Calculated properties

formula & space group & method & result \\
\hline
YNbCo4B4 & P4/mmm & r2SCAN & volume-normalized absorption cross section of a small nanosphere in water (400–700 nm) 15 μm²/μm³; volume-normalized absorption cross section of a small nanosphere in water (700–1350 nm) 5.0 μm²/μm³ \\
Fr2AmCl6 & I4/mmm & r²SCAN+rVV10 & Am spin moment magnitude (with SOC) 4.84 Bohr magnetons; total spin magnetic moment with spin-orbit coupling 4.85 μB per formula unit \\
HfIn$_{6}$Zr$_{5}$ & #71 & r2SCAN & N(E$_{F}$) 0.59 per eV per atom \\
CrKO$_{4}$Rb & #11 & r²SCAN shifted to the HSE06 gap & lowest photon energy with direct absorption coefficient α$_{dir}$ ≥ 1 μm⁻¹ 4.63 eV; theoretical absorption onset energy minus bandgap 0.03 eV; lowest photon energy with direct absorption coefficient α$_{dir}$ ≥ 10 μm⁻¹ 4.71 eV; direct absorption coefficient at 589 nm 0.00 per μm; ideal solar cell efficiency for a 0.5 μm thick absorber with direct absorption only 0.0 % \\
Rb$_{2}$S$_{4}$TaTl & #82 & r²SCAN+rVV10 shifted to the HSE06 gap & theoretical absorption onset energy minus bandgap 0.23 eV; lowest photon energy with direct absorption coefficient α$_{dir}$ ≥ 10 μm⁻¹ 3.27 eV; direct absorption coefficient at 589 nm 0.00 per μm; ideal solar cell efficiency for a 0.5 μm thick absorber with direct absorption only 6.5 % \\
CsK2ZnH5 & I4/mcm & r2SCAN & first-neighbor distance r(Zn–H) 1.66 Å; first-neighbor distance r(K–H) 2.83 Å; first-neighbor distance r(Cs–H) 2.91 Å \\
Ca$_{2}$MoO$_{6}$Sc & #14 & r²SCAN+U shifted to the HSE06 gap & theoretical absorption onset energy minus bandgap 0.62 eV; lowest photon energy with direct absorption coefficient α$_{dir}$ ≥ 10 μm⁻¹ 1.98 eV; direct absorption coefficient at 589 nm 15 per μm; ideal solar cell efficiency for a 0.5 μm thick absorber with direct absorption only 11.5 % \\
LaInO3 & Imma & r2SCAN & mean Bader charge on lanthanum atoms 2.14 e; mean Bader charge on indium atoms 1.95 e; mean Bader charge on oxygen atoms -1.36 e \\
Cl$_{5}$Na$_{2}$V & #12 & r²SCAN+U+rVV10 & electron mass 9° off the ab-plane normal 42 mₑ \\
Al$_{2}$MgZn$_{4}$ & #139 & r2SCAN & Zn 3d projected DOS at the Fermi level (states/eV per Zn atom) 0.010; Al 3p projected DOS at the Fermi level (states/eV per Al atom) 0.22 \\
C7H6ClFO3S & P21/c & r²SCAN+rVV10 & formation enthalpy -0.43 eV/atom \\
Ba$_{3}$IrO$_{6}$ & #225 & r2SCAN & DOS effective mass m$_{d}$* of the conduction band 1.3 mₑ; effective density of states for electrons at T = 300 K 3.9e+19 per cm³; gap to the next-higher conduction band in the same spin channel 0.45 eV; hole effective mass m$_{h}$* 2.9 mₑ; density-of-states mass m$_{d}$* for holes 3.5 mₑ; effective valence band density of states (300 K) 1.6e+20 per cm³ \\